DFT results

| compound | system | functional | remark | core-level Ga 2p3/2 binding-energy shift (relative to the substrate's own line) [eV] | initial-state part of the Ga 2p3/2 shift (relative to the substrate's own line) [eV] | final-state (screening) part of the Ga 2p3/2 shift (relative to the substrate's own line) [eV] |
|---|---|---|---|---|---|---|
| bare a-InGaZnO4 surface | surface Ga atom (bonded to 3 O, and to C of the adsorbate; 1.2 Å below the adsorbate-free surface's top heavy atom) beside reacted CF2 (split into CF (on Ga and O) and F (on Ga and Zn)), coverage 0.86 per nm² | r2SCAN ΔSCF on r2SCAN+rVV10 geometries | its lab check passed, but had no case like this; one small patch, and a learned potential made the glass; other products may be lower | 1.05 | 0.80 | 0.25 |